Relaxed structures from a DFT study of Ti substituting for Ni at the coincidence interface of NiAl(110) with Ta-terminated WC-type TaN(0001)

They can include metastable forms and reference structures, such as a clean host or a free molecule. Learned potentials proposed many of the starting structures, and made any amorphous part.

A slab (Al78N60Ni77Ta80Ti), relaxed in r2SCAN with the first 66 atoms held:
296
Lattice="-8.5906 8.0993 0 -5.7271 -12.149 0 0 0 34.22" pbc="T T F"
N -5.776 -12.077 13.678
N -7.926 -10.06 13.691
N -5.057 -9.253 13.666
N -7.192 -7.238 13.715
N -4.347 -6.405 13.658
N -9.377 -5.212 13.719
N -6.496 -4.389 13.7
N -3.619 -3.574 13.664
N -11.529 -3.186 13.681
N -8.662 -2.391 13.712
N -5.774 -1.571 13.706
N -2.891 -0.736 13.701
N -10.801 -0.348 13.687
N -7.946 0.446 13.712
N -5.075 1.257 13.721
N -10.095 2.502 13.665
N -7.24 3.281 13.685
N -4.354 4.089 13.689
N -9.35 5.323 13.689
N -6.504 6.116 13.692
Ta -6.258 -10.439 15.127
Ta -10.57 -6.49 15.116
Ta -4.807 -4.744 15.087
Ta -12.706 -4.4 15.136
Ta -1.972 -3.976 15.134
Ta -4.045 -1.955 15.143
Ta -12.017 -1.556 15.139
Ta -1.183 -1.141 15.142
Ta -11.3 1.288 15.13
Ta -8.502 2.066 15.136
Ta -8.389 -8.433 15.154
Ta -5.473 -7.631 15.151
Ta -7.681 -5.612 15.211
Ta -9.924 -3.611 15.167
Ta -6.971 -2.798 15.161
Ta -9.159 -0.771 15.153
Ta -6.274 0.002 15.209
Ta -3.388 0.92 15.209
Ta -5.632 2.887 15.154
Ta -7.689 4.861 15.161
Ni -6.776 -7.657 17.292
Ni -6.16 -3.87 17.343
Ni -3.618 -3.742 17.341
Ni -8.66 -3.427 17.311
Ni -9.226 4.608 17.335
Al -5 -9.488 17.447
Ni -9.249 -7.402 17.401
Al -4.876 -5.99 17.439
Ni -12.14 -3.371 17.392
Ni -11.786 0.283 17.415
Ni -0.622 0.339 17.368
Ni -8.971 0.642 17.386
Ni -6.026 4.74 17.429
Al -7.783 -9.829 17.483
Al -10.506 -5.218 17.467
Al -10.401 -1.681 17.462
Al -2.237 -1.731 17.526
Al -7.613 -1.33 17.498
Al -10.517 2.52 17.458
Al -7.501 2.811 17.491
Al -7.726 6.531 17.461
Al -5.051 -1.598 17.575
Ni -3.52 0.257 17.595
Ni -6.215 0.777 17.558
Al -4.656 2.576 17.6
Al -7.745 -5.571 17.841
Ta -6.259 -10.475 6.501
Ta -8.406 -8.45 6.506
Ta -5.544 -7.64 6.5
Ta -10.553 -6.427 6.505
Ta -7.691 -5.615 6.506
Ta -4.828 -4.804 6.5
Ta -12.7 -4.402 6.501
Ta -1.963 -3.995 6.498
Ta -9.836 -3.592 6.506
Ta -6.974 -2.78 6.507
Ta -4.111 -1.969 6.504
Ta -11.984 -1.567 6.5
Ta -1.247 -1.16 6.501
Ta -9.12 -0.757 6.505
Ta -6.258 0.053 6.509
Ta -3.395 0.865 6.507
Ta -11.269 1.269 6.498
Ta -8.404 2.077 6.503
Ta -5.541 2.887 6.507
Ta -7.688 4.912 6.502
N -5.781 -12.094 7.969
N -7.931 -10.069 7.974
N -5.066 -9.259 7.968
N -7.216 -7.234 7.974
N -4.351 -6.424 7.967
N -12.224 -6.021 7.971
N -9.361 -5.211 7.976
N -6.501 -4.399 7.974
N -3.635 -3.587 7.968
N -11.508 -3.186 7.97
N -8.646 -2.376 7.976
N -5.784 -1.565 7.977
N -2.919 -0.753 7.973
N -10.791 -0.351 7.969
N -7.929 0.458 7.975
N -5.067 1.268 7.979
N -10.076 2.484 7.967
N -7.213 3.293 7.973
N -4.351 4.103 7.976
N -9.36 5.32 7.968
Ta -6.262 -10.47 9.374
Ta -8.41 -8.447 9.382
Ta -5.547 -7.635 9.374
Ta -10.557 -6.425 9.381
Ta -7.695 -5.612 9.385
Ta -4.831 -4.8 9.372
Ta -12.704 -4.398 9.375
Ta -1.966 -3.99 9.37
Ta -9.841 -3.589 9.383
Ta -6.979 -2.777 9.384
Ta -4.114 -1.965 9.379
Ta -11.988 -1.562 9.373
Ta -1.25 -1.156 9.376
Ta -9.125 -0.754 9.381
Ta -6.262 0.056 9.388
Ta -3.399 0.868 9.385
Ta -11.272 1.273 9.371
Ta -8.409 2.08 9.377
Ta -5.546 2.889 9.384
Ta -7.693 4.916 9.376
N -5.781 -12.09 10.819
N -7.933 -10.067 10.828
N -5.067 -9.255 10.818
N -7.217 -7.228 10.832
N -4.352 -6.42 10.814
N -9.36 -5.211 10.835
N -6.505 -4.399 10.83
N -3.635 -3.581 10.817
N -11.51 -3.185 10.824
N -8.649 -2.376 10.833
N -5.784 -1.563 10.835
N -2.918 -0.748 10.83
N -10.794 -0.349 10.821
N -7.93 0.457 10.832
N -5.067 1.267 10.838
N -10.078 2.487 10.816
N -7.216 3.291 10.827
N -4.353 4.099 10.83
N -9.361 5.324 10.82
N -6.5 6.127 10.824
Ta -4.83 -4.795 12.248
Ta -6.259 -10.466 12.258
Ta -8.408 -8.447 12.273
Ta -5.544 -7.629 12.26
Ta -10.557 -6.43 12.266
Ta -7.693 -5.613 12.291
Ta -12.704 -4.401 12.26
Ta -1.963 -3.984 12.252
Ta -9.843 -3.593 12.276
Ta -6.981 -2.778 12.278
Ta -4.11 -1.957 12.269
Ta -11.989 -1.561 12.259
Ta -1.246 -1.15 12.265
Ta -9.127 -0.759 12.273
Ta -6.261 0.051 12.288
Ta -3.397 0.869 12.285
Ta -11.273 1.276 12.253
Ta -8.413 2.075 12.265
Ta -5.548 2.88 12.276
Ta -7.694 4.914 12.265
Ni -3.432 -5.673 19.428
Al -13.468 -3.561 19.447
Ni -11.993 -1.54 19.424
Ni -6.353 -9.68 19.493
Al -4.87 -7.684 19.483
Al -10.543 -7.567 19.539
Ni -11.954 -5.516 19.458
Al -4.857 -3.614 19.496
Al -2.024 -3.607 19.462
Al -10.516 -3.494 19.492
Ni -9.029 -1.501 19.51
Al -2.009 0.426 19.516
Al -10.5 0.479 19.457
Al -7.67 0.561 19.529
Ni -9.089 2.549 19.456
Al -7.682 4.61 19.466
Ni -9.186 6.551 19.46
Al -7.744 -7.635 19.558
Ni -6.207 -5.631 19.61
Al -7.643 -3.535 19.556
Ni -3.508 -1.573 19.585
Ni -6.283 -1.499 19.618
Al -4.858 0.507 19.599
Ni -3.382 2.488 19.604
Ni -6.218 2.58 19.573
Ni -9.195 -5.555 19.656
Al -4.843 -9.638 21.492
Ni -6.258 -7.601 21.547
Ni -12.019 -3.544 21.478
Ni -3.413 -3.533 21.515
Al -10.554 -1.545 21.507
Al -1.977 -1.54 21.54
Ni -11.968 0.463 21.482
Ni -9.133 0.491 21.525
Ni -0.549 0.484 21.518
Al -10.564 2.515 21.492
Al -7.723 2.534 21.545
Ni -9.149 4.535 21.484
Ni -6.281 4.529 21.53
Al -7.712 6.568 21.498
Al -7.69 -9.632 21.578
Ni -9.139 -7.589 21.586
Al -10.61 -5.572 21.584
Al -7.686 -5.586 21.584
Al -4.794 -5.601 21.552
Ni -9.128 -3.567 21.567
Ni -6.242 -3.578 21.572
Al -7.71 -1.537 21.59
Al -4.851 -1.526 21.601
Ni -6.289 0.516 21.601
Ni -3.404 0.487 21.598
Al -4.827 2.524 21.588
Ni -3.391 -5.57 23.541
Al -13.429 -3.565 23.539
Al -10.585 -3.585 23.549
Al -1.973 -3.537 23.539
Ni -12.012 -1.552 23.53
Al -10.578 0.481 23.535
Al -7.728 4.551 23.541
Ni -6.236 -9.625 23.571
Al -7.678 -7.609 23.582
Al -4.803 -7.609 23.554
Ni -12.029 -5.598 23.583
Ni -9.134 -5.604 23.593
Ni -6.232 -5.585 23.599
Al -7.693 -3.582 23.578
Al -4.815 -3.555 23.576
Ni -9.151 -1.545 23.618
Ni -6.264 -1.548 23.586
Ni -3.398 -1.506 23.6
Al -7.719 0.484 23.581
Al -4.854 0.5 23.606
Al -1.965 0.507 23.578
Ni -9.156 2.497 23.602
Ni -6.283 2.52 23.568
Ni -3.406 2.529 23.599
Al -4.855 4.542 23.58
Ni -9.135 6.589 23.56
Al -7.687 -9.627 25.599
Al -4.826 -9.639 25.596
Ni -9.125 -7.614 25.574
Ni -6.216 -7.613 25.577
Al -10.572 -5.595 25.603
Al -7.686 -5.6 25.61
Al -4.804 -5.595 25.604
Ni -12.031 -3.595 25.575
Ni -9.138 -3.598 25.577
Ni -6.23 -3.592 25.595
Ni -3.416 -3.514 25.591
Al -10.641 -1.668 25.568
Al -7.64 -1.655 25.593
Al -4.846 -1.516 25.619
Al -1.971 -1.514 25.608
Ni -11.926 0.479 25.598
Ni -6.345 0.49 25.618
Ni -3.424 0.504 25.593
Ni -0.537 0.501 25.576
Al -4.849 2.52 25.612
Al -10.635 2.635 25.572
Al -7.661 2.62 25.578
Ni -9.151 4.566 25.573
Ni -6.276 4.553 25.582
Al -7.722 6.559 25.601
Ti -9.168 0.479 25.915
Ni -6.261 -9.64 27.509
Ni -12.009 -5.593 27.513
Ni -9.136 -5.588 27.517
Ni -6.244 -5.597 27.513
Ni -3.382 -5.588 27.545
Ni -11.983 -1.551 27.529
Ni -9.143 -1.458 27.509
Ni -3.403 -1.521 27.523
Ni -9.15 2.412 27.515
Ni -6.295 2.523 27.531
Ni -3.394 2.522 27.507
Ni -9.136 6.563 27.531
Ni -6.276 -1.551 27.55
Al -7.695 -7.608 27.69
Al -4.847 -7.62 27.708
Al -13.424 -3.567 27.701
Al -10.57 -3.581 27.706
Al -7.699 -3.581 27.703
Al -4.825 -3.563 27.704
Al -1.974 -3.549 27.712
Al -4.821 0.5 27.709
Al -1.965 0.494 27.702
Al -7.716 4.542 27.709
Al -4.844 4.54 27.689
Al -7.533 0.481 28.035
Al -10.742 0.474 28.072

A slab (Al78N60Ni77Ta80Ti, net moment 7.1 μB), relaxed in r2SCAN with the first 66 atoms held:
296
Lattice="-8.5906 8.0993 0 -5.7271 -12.149 0 0 0 34.22" pbc="T T F"
N -5.776 -12.077 13.678
N -7.926 -10.06 13.691
N -5.057 -9.253 13.666
N -7.192 -7.238 13.715
N -4.347 -6.405 13.658
N -9.377 -5.212 13.719
N -6.496 -4.389 13.7
N -3.619 -3.574 13.664
N -11.529 -3.186 13.681
N -8.662 -2.391 13.712
N -5.774 -1.571 13.706
N -2.891 -0.736 13.701
N -10.801 -0.348 13.687
N -7.946 0.446 13.712
N -5.075 1.257 13.721
N -10.095 2.502 13.665
N -7.24 3.281 13.685
N -4.354 4.089 13.689
N -9.35 5.323 13.689
N -6.504 6.116 13.692
Ta -6.258 -10.439 15.127
Ta -10.57 -6.49 15.116
Ta -4.807 -4.744 15.087
Ta -12.706 -4.4 15.136
Ta -1.972 -3.976 15.134
Ta -4.045 -1.955 15.143
Ta -12.017 -1.556 15.139
Ta -1.183 -1.141 15.142
Ta -11.3 1.288 15.13
Ta -8.502 2.066 15.136
Ta -8.389 -8.433 15.154
Ta -5.473 -7.631 15.151
Ta -7.681 -5.612 15.211
Ta -9.924 -3.611 15.167
Ta -6.971 -2.798 15.161
Ta -9.159 -0.771 15.153
Ta -6.274 0.002 15.209
Ta -3.388 0.92 15.209
Ta -5.632 2.887 15.154
Ta -7.689 4.861 15.161
Ni -6.776 -7.657 17.292
Ni -6.16 -3.87 17.343
Ni -3.618 -3.742 17.341
Ni -8.66 -3.427 17.311
Ni -9.226 4.608 17.335
Al -5 -9.488 17.447
Ni -9.249 -7.402 17.401
Al -4.876 -5.99 17.439
Ni -12.14 -3.371 17.392
Ni -11.786 0.283 17.415
Ni -0.622 0.339 17.368
Ni -8.971 0.642 17.386
Ni -6.026 4.74 17.429
Al -7.783 -9.829 17.483
Al -10.506 -5.218 17.467
Al -10.401 -1.681 17.462
Al -2.237 -1.731 17.526
Al -7.613 -1.33 17.498
Al -10.517 2.52 17.458
Al -7.501 2.811 17.491
Al -7.726 6.531 17.461
Al -5.051 -1.598 17.575
Ni -3.52 0.257 17.595
Ni -6.215 0.777 17.558
Al -4.656 2.576 17.6
Al -7.745 -5.571 17.841
Ta -6.259 -10.474 6.503
Ta -8.407 -8.45 6.508
Ta -5.544 -7.639 6.502
Ta -10.552 -6.426 6.508
Ta -7.691 -5.615 6.509
Ta -4.828 -4.804 6.502
Ta -12.7 -4.401 6.503
Ta -1.962 -3.995 6.5
Ta -9.836 -3.591 6.508
Ta -6.974 -2.78 6.509
Ta -4.111 -1.969 6.506
Ta -11.984 -1.566 6.502
Ta -1.247 -1.16 6.503
Ta -9.12 -0.757 6.507
Ta -6.258 0.054 6.511
Ta -3.396 0.865 6.509
Ta -11.269 1.269 6.5
Ta -8.404 2.078 6.505
Ta -5.541 2.888 6.509
Ta -7.688 4.913 6.504
N -5.781 -12.094 7.97
N -7.931 -10.069 7.975
N -5.066 -9.259 7.97
N -7.215 -7.233 7.975
N -4.35 -6.424 7.968
N -12.224 -6.021 7.973
N -9.361 -5.211 7.978
N -6.5 -4.399 7.976
N -3.634 -3.587 7.97
N -11.507 -3.186 7.972
N -8.645 -2.376 7.977
N -5.783 -1.565 7.978
N -2.918 -0.753 7.975
N -10.791 -0.351 7.97
N -7.928 0.458 7.977
N -5.066 1.268 7.98
N -10.076 2.485 7.968
N -7.212 3.293 7.974
N -4.35 4.103 7.977
N -9.36 5.32 7.97
Ta -6.262 -10.47 9.377
Ta -8.41 -8.447 9.384
Ta -5.546 -7.635 9.376
Ta -10.557 -6.425 9.383
Ta -7.695 -5.612 9.387
Ta -4.831 -4.8 9.374
Ta -12.704 -4.398 9.377
Ta -1.966 -3.99 9.373
Ta -9.841 -3.589 9.384
Ta -6.978 -2.778 9.386
Ta -4.114 -1.965 9.381
Ta -11.988 -1.563 9.376
Ta -1.25 -1.156 9.378
Ta -9.125 -0.754 9.383
Ta -6.262 0.056 9.39
Ta -3.398 0.868 9.387
Ta -11.272 1.273 9.372
Ta -8.409 2.08 9.379
Ta -5.546 2.889 9.386
Ta -7.693 4.916 9.378
N -5.781 -12.09 10.821
N -7.933 -10.067 10.83
N -5.067 -9.255 10.82
N -7.217 -7.228 10.833
N -4.351 -6.42 10.815
N -9.36 -5.211 10.836
N -6.505 -4.399 10.831
N -3.634 -3.581 10.818
N -11.509 -3.185 10.825
N -8.648 -2.376 10.834
N -5.784 -1.563 10.836
N -2.918 -0.748 10.831
N -10.793 -0.349 10.823
N -7.93 0.457 10.834
N -5.067 1.267 10.839
N -10.078 2.487 10.818
N -7.216 3.291 10.829
N -4.353 4.099 10.832
N -9.36 5.325 10.822
N -6.499 6.127 10.825
Ta -4.83 -4.795 12.249
Ta -6.259 -10.466 12.259
Ta -8.408 -8.447 12.274
Ta -5.544 -7.629 12.261
Ta -10.557 -6.43 12.268
Ta -7.694 -5.613 12.292
Ta -12.704 -4.401 12.261
Ta -1.963 -3.984 12.253
Ta -9.843 -3.593 12.277
Ta -6.981 -2.778 12.279
Ta -4.11 -1.957 12.27
Ta -11.988 -1.561 12.26
Ta -1.246 -1.15 12.267
Ta -9.127 -0.759 12.274
Ta -6.261 0.051 12.289
Ta -3.397 0.869 12.286
Ta -11.273 1.277 12.255
Ta -8.413 2.075 12.266
Ta -5.548 2.88 12.277
Ta -7.694 4.914 12.266
Ni -3.438 -5.671 19.43
Al -13.468 -3.559 19.445
Ni -11.997 -1.538 19.421
Ni -6.354 -9.677 19.49
Al -4.874 -7.681 19.483
Al -10.539 -7.564 19.54
Ni -11.949 -5.513 19.455
Al -4.858 -3.611 19.502
Al -2.031 -3.605 19.462
Al -10.514 -3.491 19.487
Ni -9.028 -1.498 19.506
Al -2.007 0.427 19.514
Al -10.504 0.483 19.459
Al -7.671 0.566 19.529
Ni -9.094 2.554 19.457
Al -7.677 4.612 19.461
Ni -9.187 6.549 19.457
Al -7.744 -7.632 19.56
Ni -6.208 -5.627 19.618
Al -7.638 -3.531 19.555
Ni -3.511 -1.568 19.589
Ni -6.28 -1.493 19.619
Al -4.858 0.51 19.598
Ni -3.38 2.488 19.603
Ni -6.213 2.583 19.57
Ni -9.19 -5.552 19.656
Al -4.846 -9.631 21.496
Ni -6.26 -7.591 21.549
Ni -9.125 -3.568 21.55
Ni -12.017 -3.536 21.469
Ni -3.42 -3.524 21.527
Al -10.561 -1.534 21.494
Al -1.976 -1.536 21.536
Ni -11.984 0.472 21.479
Ni -9.137 0.498 21.529
Ni -0.544 0.485 21.513
Al -10.576 2.522 21.496
Al -7.724 2.538 21.536
Ni -9.147 4.55 21.466
Ni -6.277 4.53 21.527
Al -7.704 6.572 21.491
Al -7.685 -9.627 21.58
Ni -9.133 -7.583 21.594
Al -10.604 -5.567 21.584
Al -7.687 -5.578 21.594
Al -4.795 -5.589 21.571
Ni -6.247 -3.568 21.583
Al -7.704 -1.529 21.585
Al -4.859 -1.521 21.611
Ni -6.286 0.524 21.597
Ni -3.401 0.489 21.589
Al -4.826 2.529 21.593
Al -13.419 -3.552 23.531
Al -10.586 -3.562 23.536
Al -1.965 -3.545 23.535
Ni -12.004 -1.526 23.531
Al -10.581 0.499 23.532
Al -7.724 4.543 23.533
Ni -9.118 6.581 23.546
Ni -6.24 -9.614 23.582
Al -7.675 -7.597 23.6
Al -4.824 -7.591 23.564
Ni -12.022 -5.591 23.577
Ni -9.136 -5.586 23.613
Ni -6.247 -5.564 23.614
Ni -3.393 -5.558 23.59
Al -7.701 -3.557 23.594
Al -4.828 -3.542 23.601
Ni -9.158 -1.541 23.556
Ni -6.281 -1.534 23.622
Ni -3.387 -1.505 23.595
Al -7.731 0.49 23.574
Al -4.842 0.503 23.593
Al -1.95 0.511 23.569
Ni -9.16 2.513 23.567
Ni -6.303 2.513 23.572
Ni -3.393 2.533 23.598
Al -4.858 4.542 23.575
Al -10.58 -1.533 25.545
Ni -6.235 -11.635 25.564
Al -7.688 -9.622 25.607
Al -4.816 -9.623 25.587
Ni -9.153 -7.61 25.57
Ni -6.241 -7.58 25.644
Al -10.576 -5.594 25.612
Al -7.693 -5.58 25.638
Al -4.827 -5.56 25.635
Ni -11.995 -3.564 25.556
Ni -9.173 -3.566 25.557
Ni -3.366 -3.526 25.57
Al -7.735 -1.531 25.601
Al -4.83 -1.516 25.619
Al -1.935 -1.51 25.578
Ni -11.977 0.502 25.561
Ni -9.171 0.503 25.568
Ni -6.303 0.484 25.574
Ni -3.388 0.502 25.571
Al -10.574 2.535 25.614
Al -7.724 2.514 25.587
Al -4.866 2.51 25.582
Ni -9.132 4.545 25.557
Ni -6.3 4.534 25.564
Al -7.705 6.57 25.583
Ni -6.273 -3.559 25.651
Ni -6.237 -9.626 27.52
Ni -12.018 -5.592 27.514
Ni -11.933 -1.566 27.489
Ni -9.22 -1.49 27.488
Ni -6.3 -1.528 27.522
Ni -3.314 -1.47 27.493
Ni -9.13 2.528 27.518
Ni -6.303 2.507 27.502
Ni -3.476 2.473 27.487
Ni -9.105 6.587 27.511
Ni -9.106 -5.595 27.554
Ni -3.439 -5.556 27.568
Al -7.804 -7.733 27.698
Al -4.722 -7.715 27.703
Al -10.581 -3.587 27.698
Al -13.412 -3.547 27.691
Al -1.941 -3.537 27.696
Al -7.83 -3.434 27.694
Al -4.719 -3.408 27.7
Al -10.568 0.528 27.705
Al -7.723 0.488 27.689
Al -4.859 0.473 27.679
Al -1.943 0.53 27.685
Al -7.709 4.543 27.699
Al -4.869 4.53 27.683
Ti -6.265 -5.566 28.016

A slab (Al78N60Ni77Ta80Ti, net moment 2 μB), relaxed in r2SCAN with the first 66 atoms held:
296
Lattice="-8.5906 8.0993 0 -5.7271 -12.149 0 0 0 34.22" pbc="T T F"
N -5.776 -12.077 13.678
N -7.926 -10.06 13.691
N -5.057 -9.253 13.666
N -7.192 -7.238 13.715
N -4.347 -6.405 13.658
N -9.377 -5.212 13.719
N -6.496 -4.389 13.7
N -3.619 -3.574 13.664
N -11.529 -3.186 13.681
N -8.662 -2.391 13.712
N -5.774 -1.571 13.706
N -2.891 -0.736 13.701
N -10.801 -0.348 13.687
N -7.946 0.446 13.712
N -5.075 1.257 13.721
N -10.095 2.502 13.665
N -7.24 3.281 13.685
N -4.354 4.089 13.689
N -9.35 5.323 13.689
N -6.504 6.116 13.692
Ta -6.258 -10.439 15.127
Ta -10.57 -6.49 15.116
Ta -4.807 -4.744 15.087
Ta -12.706 -4.4 15.136
Ta -1.972 -3.976 15.134
Ta -4.045 -1.955 15.143
Ta -12.017 -1.556 15.139
Ta -1.183 -1.141 15.142
Ta -11.3 1.288 15.13
Ta -8.502 2.066 15.136
Ta -8.389 -8.433 15.154
Ta -5.473 -7.631 15.151
Ta -7.681 -5.612 15.211
Ta -9.924 -3.611 15.167
Ta -6.971 -2.798 15.161
Ta -9.159 -0.771 15.153
Ta -6.274 0.002 15.209
Ta -3.388 0.92 15.209
Ta -5.632 2.887 15.154
Ta -7.689 4.861 15.161
Ni -6.776 -7.657 17.292
Ni -6.16 -3.87 17.343
Ni -3.618 -3.742 17.341
Ni -8.66 -3.427 17.311
Ni -9.226 4.608 17.335
Al -5 -9.488 17.447
Ni -9.249 -7.402 17.401
Al -4.876 -5.99 17.439
Ni -12.14 -3.371 17.392
Ni -11.786 0.283 17.415
Ni -0.622 0.339 17.368
Ni -8.971 0.642 17.386
Ni -6.026 4.74 17.429
Al -7.783 -9.829 17.483
Al -10.506 -5.218 17.467
Al -10.401 -1.681 17.462
Al -2.237 -1.731 17.526
Al -7.613 -1.33 17.498
Al -10.517 2.52 17.458
Al -7.501 2.811 17.491
Al -7.726 6.531 17.461
Al -5.051 -1.598 17.575
Ni -3.52 0.257 17.595
Ni -6.215 0.777 17.558
Al -4.656 2.576 17.6
Al -7.745 -5.571 17.841
Ti -6.052 -5.994 4.43
Ta -6.259 -10.478 6.5
Ta -8.408 -8.452 6.488
Ta -5.539 -7.665 6.525
Ta -10.552 -6.425 6.505
Ta -7.72 -5.606 6.535
Ta -4.811 -4.783 6.527
Ta -12.701 -4.405 6.505
Ta -1.965 -3.992 6.499
Ta -9.837 -3.587 6.501
Ta -6.972 -2.775 6.488
Ta -4.111 -1.964 6.503
Ta -11.986 -1.568 6.498
Ta -1.248 -1.16 6.501
Ta -9.115 -0.752 6.503
Ta -6.262 0.053 6.509
Ta -3.401 0.87 6.504
Ta -11.266 1.269 6.481
Ta -8.408 2.076 6.503
Ta -5.537 2.887 6.507
Ta -7.688 4.909 6.498
N -5.059 -9.282 7.98
N -7.217 -7.238 7.971
N -4.347 -6.426 7.965
N -9.386 -5.206 7.987
N -6.5 -4.394 7.971
N -3.616 -3.57 7.98
N -11.507 -3.185 7.97
N -8.647 -2.374 7.97
N -5.783 -1.561 7.972
N -2.918 -0.751 7.972
N -10.791 -0.351 7.963
N -0.055 0.052 7.969
N -7.928 0.459 7.975
N -5.066 1.27 7.977
N -2.205 2.079 7.969
N -10.073 2.484 7.963
N -7.213 3.294 7.971
N -4.353 4.102 7.972
N -9.359 5.32 7.967
N -6.498 6.127 7.971
Ta -6.262 -10.473 9.378
Ta -8.409 -8.447 9.38
Ta -5.546 -7.637 9.383
Ta -10.559 -6.425 9.384
Ta -7.695 -5.612 9.393
Ta -4.829 -4.799 9.381
Ta -12.704 -4.399 9.378
Ta -1.964 -3.99 9.374
Ta -9.842 -3.588 9.384
Ta -6.978 -2.778 9.382
Ta -4.113 -1.962 9.382
Ta -11.987 -1.564 9.376
Ta -1.249 -1.156 9.378
Ta -9.125 -0.754 9.382
Ta -6.262 0.057 9.389
Ta -3.398 0.87 9.385
Ta -11.273 1.272 9.369
Ta -8.409 2.08 9.379
Ta -5.546 2.89 9.385
Ta -7.693 4.915 9.377
N -5.782 -12.091 10.821
N -7.933 -10.066 10.829
N -5.067 -9.257 10.822
N -7.217 -7.229 10.834
N -4.35 -6.421 10.816
N -9.361 -5.211 10.837
N -6.505 -4.398 10.832
N -3.633 -3.579 10.82
N -11.509 -3.185 10.825
N -8.647 -2.376 10.832
N -5.785 -1.563 10.835
N -2.918 -0.747 10.83
N -10.793 -0.349 10.821
N -7.93 0.457 10.833
N -5.067 1.267 10.839
N -10.078 2.486 10.817
N -7.216 3.29 10.828
N -4.353 4.099 10.831
N -9.36 5.324 10.822
N -6.5 6.126 10.825
Ta -4.83 -4.794 12.25
Ta -6.26 -10.466 12.26
Ta -8.408 -8.447 12.273
Ta -5.544 -7.629 12.262
Ta -10.557 -6.43 12.268
Ta -7.694 -5.613 12.293
Ta -12.704 -4.401 12.261
Ta -1.963 -3.984 12.253
Ta -9.842 -3.593 12.277
Ta -6.981 -2.778 12.278
Ta -4.11 -1.956 12.27
Ta -11.988 -1.561 12.26
Ta -1.246 -1.15 12.266
Ta -9.127 -0.759 12.273
Ta -6.261 0.051 12.289
Ta -3.397 0.87 12.286
Ta -11.273 1.276 12.254
Ta -8.413 2.075 12.266
Ta -5.548 2.88 12.277
Ta -7.694 4.913 12.266
Ni -3.44 -5.67 19.433
Al -13.468 -3.56 19.446
Ni -11.997 -1.54 19.422
Ni -6.354 -9.679 19.488
Al -4.873 -7.682 19.484
Al -10.538 -7.563 19.538
Ni -11.949 -5.514 19.454
Al -4.86 -3.612 19.502
Al -2.031 -3.606 19.459
Al -10.515 -3.492 19.49
Ni -9.028 -1.498 19.508
Al -2.007 0.426 19.514
Al -10.504 0.482 19.46
Al -7.67 0.565 19.529
Ni -9.092 2.555 19.455
Al -7.677 4.612 19.459
Ni -9.189 6.548 19.457
Al -7.743 -7.632 19.56
Ni -6.209 -5.628 19.623
Al -7.639 -3.533 19.558
Ni -3.511 -1.57 19.586
Ni -6.281 -1.494 19.617
Al -4.858 0.509 19.598
Ni -3.38 2.487 19.6
Ni -6.212 2.582 19.57
Ni -9.186 -5.554 19.661
Al -4.842 -9.632 21.497
Ni -6.259 -7.594 21.549
Ni -12.017 -3.537 21.475
Ni -3.417 -3.53 21.52
Al -10.561 -1.535 21.501
Al -1.976 -1.538 21.535
Ni -11.981 0.472 21.479
Ni -9.137 0.498 21.532
Ni -0.548 0.492 21.518
Al -10.576 2.519 21.495
Al -7.716 2.535 21.532
Ni -9.148 4.544 21.462
Ni -6.278 4.535 21.522
Al -7.713 6.574 21.488
Al -7.69 -9.626 21.576
Ni -9.135 -7.579 21.59
Al -10.603 -5.564 21.585
Al -7.68 -5.577 21.606
Al -4.802 -5.591 21.581
Ni -9.127 -3.57 21.552
Ni -6.247 -3.569 21.586
Al -7.708 -1.53 21.587
Al -4.854 -1.524 21.608
Ni -6.282 0.516 21.601
Ni -3.401 0.488 21.59
Al -4.827 2.529 21.59
Al -10.591 -3.561 23.542
Al -1.962 -3.55 23.531
Al -13.428 -3.549 23.535
Ni -11.999 -1.528 23.549
Al -10.575 0.495 23.536
Ni -9.144 2.511 23.55
Al -7.726 4.542 23.53
Ni -6.245 -9.617 23.57
Al -7.686 -7.593 23.588
Al -4.816 -7.593 23.554
Ni -12.043 -5.59 23.559
Ni -9.131 -5.581 23.62
Ni -3.395 -5.565 23.596
Al -7.707 -3.557 23.588
Al -4.816 -3.547 23.59
Ni -9.162 -1.542 23.573
Ni -6.273 -1.531 23.609
Ni -3.38 -1.511 23.594
Al -7.723 0.486 23.578
Al -4.837 0.503 23.597
Al -1.956 0.511 23.573
Ni -6.294 2.515 23.576
Ni -3.401 2.54 23.596
Al -4.863 4.547 23.571
Ni -9.129 6.578 23.551
Ni -6.247 -5.564 23.672
Ni -6.253 -11.623 25.576
Al -7.698 -9.611 25.603
Al -4.826 -9.614 25.589
Ni -9.156 -7.587 25.566
Ni -6.245 -7.598 25.572
Al -10.617 -5.585 25.57
Ni -12.014 -3.55 25.562
Ni -9.17 -3.577 25.561
Ni -6.263 -3.542 25.583
Ni -3.364 -3.548 25.567
Al -10.578 -1.534 25.583
Al -7.722 -1.541 25.602
Al -4.821 -1.525 25.615
Al -1.949 -1.515 25.595
Ni -11.977 0.512 25.562
Ni -9.152 0.488 25.574
Ni -6.287 0.473 25.584
Ni -3.389 0.503 25.58
Al -10.536 2.526 25.572
Al -7.712 2.507 25.584
Al -4.854 2.517 25.597
Ni -9.128 4.547 25.557
Ni -6.307 4.535 25.562
Al -7.719 6.578 25.581
Al -7.67 -5.577 25.707
Al -4.845 -5.564 25.704
Ni -6.257 -9.543 27.52
Ni -12.036 -5.573 27.506
Ni -9.259 -5.585 27.484
Ni -3.282 -5.566 27.501
Ni -6.278 -1.607 27.521
Ni -11.982 -1.526 27.507
Ni -9.167 -1.53 27.506
Ni -3.351 -1.505 27.514
Ni -9.111 2.511 27.511
Ni -6.298 2.503 27.506
Ni -3.444 2.511 27.504
Ni -9.112 6.594 27.516
Al -7.758 -7.598 27.638
Al -4.783 -7.578 27.645
Al -7.762 -3.566 27.64
Al -4.771 -3.549 27.641
Al -10.595 -3.553 27.707
Al -13.438 -3.518 27.697
Al -1.936 -3.537 27.71
Al -10.552 0.493 27.714
Al -7.697 0.461 27.696
Al -4.851 0.47 27.685
Al -1.954 0.537 27.69
Al -7.709 4.544 27.697
Al -4.877 4.534 27.695
